Simulation summary

Q: What does r2SCAN, from the optical spectrum give for Al2Zr5N8 (P-3m1)?
A: The Drude plasma frequency is 2.79 eV.

Task: estimate the r2SCAN, from the optical spectrum result for BaMg2Cd4 (I4/mmm).
Answer: Drude plasma frequency 4.58 eV

Task: estimate the r2SCAN, from the optical spectrum result for Sr2CaGa8 (Immm) (wavelength: 633, thickness: 10).
Answer: Drude plasma frequency 3.93 eV

Task: estimate the r2SCAN, from the optical spectrum result for LiMg4HgSi (P4/mmm).
Answer: Drude plasma frequency 4.12 eV

Q: What does r2SCAN, from the optical spectrum give for CaAl3 (Pm-3m)?
A: The Drude plasma frequency is 6.19 eV.

Task: estimate the r2SCAN, from the optical spectrum result for NaSr3Ta4O12 (Im-3).
Answer: Drude plasma frequency 4.45 eV

Task: estimate the r2SCAN+rVV10, from the optical spectrum result for Ni2RhIr2 (C2/m) (wavelength: 633, thickness: 10).
Answer: Drude plasma frequency 4.38 eV

Q: What does r2SCAN, from the optical spectrum give for CdIn (R-3m)?
A: The Drude plasma frequency is 9.13 eV.

Task: estimate the r2SCAN, from the optical spectrum result for ThSi2 (I4_1/amd).
Answer: Drude plasma frequency 5.85 eV

Task: estimate the r2SCAN, from the optical spectrum result for NaW3O8 (Amm2).
Answer: Drude plasma frequency 4.99 eV

Q: What does r2SCAN, from the optical spectrum give for Na4NbO4 (P2/c)?
A: The Drude plasma frequency is 2.28 eV.

Task: estimate the r2SCAN, from the optical spectrum result for Ca8Mg2NiPt (Imm2) (wavelength: 633, thickness: 10).
Answer: Drude plasma frequency 2.39 eV